DFT results

* van der Waals stack of 4 MoS2 monolayers arranged as AbA/BcB/CbC/BaB, sites lettered from the bottom, anions in capitals: rev-vdW-DF2 (remark: not checked against measurements; this method probably binds layers somewhat too strongly) binding energy per interface between layers 22.69 meV Å⁻²
* a parallel bilayer of GaS sliding from AbbA BccB to AbbA CaaC stacking, at +4% biaxial strain, sites lettered from the bottom, anions in capitals: rev-vdW-DF2 (remark: not checked against measurements; this method probably binds layers somewhat too strongly) interlayer cohesive energy 15.52 meV Å⁻², sliding barrier ΔE 17.01 meV per unit cell, area-normalised energy barrier to interlayer sliding 1.401 meV Å⁻²
* HfSe2 monolayer on a polar CuInP2Se6 monolayer, √3×√3 on 1×1 cells, rotated by 30°, the polar layer strained to fit, the polar layer's dipole towards HfSe2, which lies on its side with the Cu: rev-vdW-DF2 (remark: not checked against measurements; sensitive to the choice of valence shells) interlayer cohesive energy 19.44 meV Å⁻², perpendicular distance between facing atomic planes of neighbouring layers 3.120 Å
* parallel bilayer of CdI2-type ZnCl2 on HfS2 sliding from AbC AbC to AbC BcA stacking, sites lettered from the bottom, anions in capitals, strained to a common lattice: optB86b-vdW (remark: not checked against measurements; this method probably binds layers somewhat too strongly) interlayer binding energy per unit area in AbC AbC stacking 18.87 meV Å⁻², ΔE_slide out of AbC AbC stacking 16.46 meV per unit cell, sliding energy barrier per unit area, starting from AbC AbC stacking 1.479 meV Å⁻², interlayer slip barrier from AbC BcA stacking 6.82 meV per unit cell
* bilayer of ZrSSe (S-Zr-Se from the bottom) on ZrSSe (Se-Zr-S from the bottom) sliding from AcB CaB to AcB AbC stacking, sites lettered from the bottom, anions in capitals: DFT (LDA) (remark: not checked against measurements; the LDA lacks long-range dispersion) interlayer cohesive energy 10.55 meV Å⁻²
* a 3-layer stack of GaSe in AbbA CaaC AccA stacking, sites lettered from the bottom, anions in capitals: optB86b-vdW (remark: not checked against measurements; sensitive to the choice of valence shells) binding energy per interface between layers 18.63 meV Å⁻²
* stack of α-In2Se3 (fourfold side down), α-In2Se3 (fourfold side down) and α-In2Se3 (fourfold side up) (bottom to top) in AbBcA CbBaC AcBbA stacking, sites lettered from the bottom, anions in capitals: optB86b-vdW (remark: not checked against measurements; rough, as the gap is nearly or fully closed; sensitive to the choice of valence shells) binding energy per interface between layers 19.71 meV Å⁻²